Simulation summary

Compound & System & Functional & Remark & Minimum principal value of the onsite force-constant tensor Φ$_{ii}$ of the arsenic atom [eV/Å²] & Middle eigenvalue of the on-site force-constant matrix of As [eV/Å²] & on-site force constant of As along the stiffest direction [eV/Å²] \\
\hline
cubic BP & interstitial As atom, in the q = +1 charge state & GGA-PBEsol & from a small supercell, whose images affect the defect strongly & 10.4 & 14.1 & 32.5 \\